Computed values

formula; system; method; remark; equilibrium charge state for EF = E_VBM of a-InGaZnO₄ [e]; charge state of lowest formation energy at the conduction band minimum of amorphous InGaZnO₄ [e]
an O vacancy with added H near the interface of amorphous SiO2 on amorphous InGaZnO4; 1.3 Å into the amorphous InGaZnO4 from interface 1; TASK; "one site in one model; shallow levels aren't counted; the passivant doesn't stay bonded at the defect; includes a wider rearrangement of the stack"; 3; 1
Sn_Ga + H near the interface of amorphous Al₂O₃ on amorphous InGaZnO₄; 2.5 Å into the amorphous InGaZnO4 from interface 1; TASK; "one site in one model; shallow levels aren't counted; includes a wider rearrangement of the stack"; 2; 0.00